r2SCAN predicts that intermetallic BaRhInSn (R3m) has a V_zz at the In nucleus of 8.82 ×10²¹ V/m², a (V_xx − V_yy)/V_zz at the In site of 0.00, an In NQCC (absolute value) of 165 MHz, a highest nuclear quadrupole resonance frequency of indium of 27.5 MHz, a V_zz at the Sn nucleus of 14.2 ×10²¹ V/m² and a (V_xx − V_yy)/V_zz at the Sn site of 0.00.
r2SCAN gives Ti₂Ta₂NbB₆ (titanium tantalum niobium boride) (Cmmm) a Ti 3d PDOS per atom integrated over occupied states of 2.9, a mean energy of the filled titanium 3d states measured from the Fermi level of -2.22 eV, a Ta 5d PDOS per atom integrated over occupied states of 3.9, a mean energy of the filled tantalum 5d states measured from the Fermi level of -2.95 eV, a Nb 4d PDOS per atom integrated over occupied states of 4.1 and a mean energy of the filled niobium 4d states measured from the Fermi level of -3.96 eV.
r2SCAN predicts that recoil-free γ-ray resonance absorption by osmium-189 in CsOs(PO₄)₂ (P3̄) has an Os Mössbauer isomer shift with respect to the ¹⁸⁹Ir source of 0.28 mm/s.
r2SCAN predicts that intermetallic Fe₂TiIn (P4/mmm) has an In 5p PDOS per atom integrated over occupied states of 2.8 and a mean energy of the filled indium 5p states measured from the Fermi level of -3.28 eV.
r2SCAN gives PrScSi (praseodymium scandium silicide) (I4/mmm) a V_zz at the Sc nucleus of 1.91 ×10²¹ V/m², a (V_xx − V_yy)/V_zz at the Sc site of 0.59, a Sc NQCC (absolute value) of 10.1 MHz, a highest nuclear quadrupole resonance frequency of scandium of 2.10 MHz, a V_zz at the Si nucleus of -0.27 ×10²¹ V/m² and a (V_xx − V_yy)/V_zz at the Si site of 0.00.
r²SCAN + spin-orbit coupling predicts that SrCrAsO₆ (P312) has a local orbital moment on Cr for spin quantisation along the c axis of -0.006 μ_B and a m_orb(Cr) for M ∥ [1 1̄ 0] of -0.022 μ_B.
r2SCAN predicts that SrLa₂Mn₆Ge₆ (strontium lanthanum manganese germanide) (I4/mmm) has a La 5d PDOS per atom integrated over occupied states of 2.2, a mean energy of the filled lanthanum 5d states measured from the Fermi level of -2.79 eV, a La 4f PDOS per atom integrated over occupied states of 0.2, a mean energy of the filled lanthanum 4f states measured from the Fermi level of -1.89 eV, a Mn 3d PDOS per atom integrated over occupied states of 5.6 and a mean energy of the filled manganese 3d states measured from the Fermi level of -3.26 eV.
r²SCAN+rVV10 gives Tl2CdPuSe4 (P2/m) a separation of the two highest valence bands in the VBM spin channel of 0.34 eV.
r2SCAN predicts that La₂FeB₁₀ (lanthanum iron boride) (Pbam) has a B 2p PDOS per atom integrated over occupied states of 2.4 and a mean energy of the filled boron 2p states measured from the Fermi level of -4.73 eV.
r²SCAN+rVV10 gives C₁₄H₁₆N₆NiO₄S₂ (P1̄) an effective electron mass at 3° to the a direction of 1.6 mₑ, a m_e* at 13° from the (010) plane normal of 13 mₑ and a m_e* (3° from c*) of 45 mₑ.
r²SCAN shifted to the HSE06 gap gives Rb6UMo4O18 (C2/c) a lowest photon energy with direct absorption coefficient α_dir ≥ 1 μm⁻¹ of 4.95 eV, a calculated excess of the optical onset over the energy gap of 0.45 eV, a lowest photon energy with direct absorption coefficient α_dir ≥ 10 μm⁻¹ of 5.35 eV, a direct absorption coefficient at 589 nm of 0.00 per μm and a limiting efficiency of a 0.5-micrometre-thick solar cell based on the direct absorption spectrum of 0.0 %.
r2SCAN predicts that intermetallic Ru₂RhGa₃ (Cmmm) has a G-modulus of 104 GPa, a modulus of elasticity of 271 GPa, a Poisson ratio of 0.30, a density of 10.6 g/cm^3, a bulk modulus under hydrostatic loading of 222 GPa and an A^U of 0.02.